DFT results

Task: estimate the transition-state theory with Eckart tunneling on PW6B95-D3(BJ)//ωB97X-D3(BJ) result for the ligand-exchange pathway from TaH(CH3O)4 + SiH4 to TaH2(CH3O)3 + SiH3OCH3 in the gas phase (remark: not checked against measurements).
Answer: log₁₀ of the rate coefficient in cm³ molecule⁻¹ s⁻¹ at 100 °C in the high-pressure limit -18.6, log₁₀ of the rate coefficient in cm³ molecule⁻¹ s⁻¹ at 200 °C in the high-pressure limit -17.6, log₁₀ of the rate coefficient in cm³ molecule⁻¹ s⁻¹ at 300 °C in the high-pressure limit -17.0 and log₁₀ of the rate coefficient in cm³ molecule⁻¹ s⁻¹ at 400 °C in the high-pressure limit -16.5

Q: What does PW6B95-D3(BJ)//ωB97X-D3(BJ) give for the reactant complex of the gas-phase insertion TaCl5 + GeH2 → Ta(GeH2Cl)Cl4 (singlet) (remark: not checked against measurements)?
A: The enthalpy relative to the separated reactants at 298 K is -113.2 kJ mol⁻¹.

Task: estimate the r²SCAN result for extra O atom at an interstitial site near the amorphous ZrO2/amorphous Al2O3 interface (4.3 Å into the amorphous ZrO2 from interface 1, bonded to 1 O + 2 Zr at charge +2, bonded to 3 Zr at charge -2) (remark: one site in one model; a metastable level in HSE06; the glass itself may hold the carrier; its depth differs with its charge; the same calculation in HSE06 missed its lab check).
Answer: thermodynamic transition level ε(+1/0) relative to the valence band maximum of amorphous ZrO2 0.22 eV and thermodynamic transition level ε(-1/-2) relative to the valence band maximum of amorphous ZrO2 0.81 eV

Q: What does LAK on r2SCAN geometries give for an O atom (bonded to 3 Ga; 2.66 Å from the defect) at an O vacancy (charge 0; the missing O was bonded to 4 Ga; nearest metals Ga at 1.2 Å, Ga at 1.7 Å, Ga at 2.2 Å, Ga at 2.5 Å and Ga at 3.5 Å) in amorphous Ga2O3 (remark: such values missed their lab check; a learned potential made the glass)?
A: The C_Q (e²qQ/h) of ¹⁷O is 5.64 MHz.

Q: What does ωB97X-D3(BJ) give for gaseous Hf(NMe2)3(NSi2H6) (name: tris(dimethylamido)(disilylamido)hafnium)?
A: The stockholder (Hirshfeld) charge on Hf is 0.72 e, the least positive Hirshfeld partial charge on a dimethylamido (NMe2) ligand is -0.15 e, the highest net Hirshfeld charge of any dimethylamide ligand is -0.12 e and the Hirshfeld charge on the disilylamido ligand is -0.32 e.

Task: estimate the DD-PBE0 on HSE06 geometries result for an interstitial Ni atom (Ni(i)) in alpha-Al2O3 (R-3c, #167) (charge +2, spin 1, about S6 symmetry, nucleus: Al with 6 O at 1.81 to 2.08 Å, 2.83 Å from the atom with the most spin, mean of 6 alike) (remark: the sign means little, as η is near 1).
Answer: ²⁷Al CQ -2.53 MHz

Q: What does rev-vdW-DF2 give for an adlayer of CH2CHCHCH2 on Rh(100) (1.16 nm² cell) (remark: at best metastable in rev-vdW-DF2; a forced packing, past saturation)?
A: The Φ at 4.3 adsorbates per nm² is 3.95 eV and the mean net charge per adsorbate from Bader analysis, coverage 4.3 per nm² is -0.28 e.

Task: estimate the r²SCAN result for a Ga atom (bonded to 4 O; 3.59 Å from the defect) at interstitial H (charge -1; as H on metal; nearest metals In at 1.7 Å, In at 2.3 Å, Ga at 3.0 Å, In at 3.1 Å and Ga at 3.1 Å) in amorphous ternary oxide containing indium and gallium in a mole ratio of 1 to 2 (remark: such values missed their lab check; a learned potential made the glass; usually not the lowest form at this charge).
Answer: quadrupole interaction constant C_Q of the ⁷¹Ga nucleus 15.5 MHz and asymmetry parameter of the nuclear quadrupole interaction 0.63

Task: estimate the r2SCAN-D4/SMD//B3LYP-D4 result for Ge–Si bond cleavage in Ge(SiH3)(OH)2-SiH3 (a cluster model of SiGe) by HF in aqueous solution (1 further explicit water, etchant at 1 mol/L, direct path with no adduct) (remark: this method missed its lab check; ωB97M-V's barriers for Ge and SiGe are far above those from measured etch rates).
Answer: Gibbs free energy of activation ΔG‡ at 25 °C for the greatest climb from the reactants or any previously reached minimum 168.5 kJ mol⁻¹ and log10 of the Eyring rate constant per bond (s⁻¹) at 25 °C and 1 M etchant -16.7

Task: estimate the HISS result for an O vacancy with added 2 H near the interface of monoclinic HfO2(001) on amorphous SiO2 (0.7 Å into the monoclinic HfO2 from interface 1) (remark: one site in one model; a metastable level in HSE06; the passivant doesn't stay bonded at the defect; a nearby site is lower; a lower state of another sort isn't counted; its depth differs with its charge; the same calculation in HSE06 missed its lab check).
Answer: Et − EV (+4/+3, m-HfO2) 3.85 eV

Task: estimate the rev-vdW-DF2//r2SCAN+rVV10 result for the etch step HBr(g) → Br (on 1 Cu) + H (on 1 O), with the surface's Cu-Cu formed, and Cu-Cu parted (HBr splitting its H-Br bond, starting over Cu and O) on clean Cu2O(111) surface (1.24 nm² cell) (remark: not checked against measurements; the surface is metastable, as it has a lower form).
Answer: reaction energy from separated reactants to product -1.85 eV

Q: What does PBE0-D3(BJ) on r2SCAN+rVV10 geometries give for the reaction Sn-O + H2O → Sn-OH + H-O of one molecule with one Sn-O bond in amorphous SnO2 (at one 2.05 Å bond picked for a low transition state, with the attacked Sn bonded to 5 O, and the leaving O to 3 Sn at angles of 106° and 126° to the bond) (remark: barely checked against measurements; a learned potential made the glass; other bonds change too; probably about 0.2 eV too low, to judge by coupled cluster on molecules; the search is unsure in glasses with a metal; next to no barrier is left with zero-point energy; the attacked bond doesn't fully break)?
A: The reaction barrier measured from the molecule's most stable state beside the bond is 0.05 eV.